crystal & symmetry & system & functional & result \\
\hline
SnGe2O6 & C222 & - & HSE06@PBE & calculated minimum direct band gap 4.138 eV \\
GeNi$_2$Si & Pmn2$_1$ & -1% biaxial strain in the (010) plane & DFT (PBE) & distance from germanium to the furthest atom in its first coordination sphere 2.777 angstrom; out-of-plane strain normal to (010) 1.020 % \\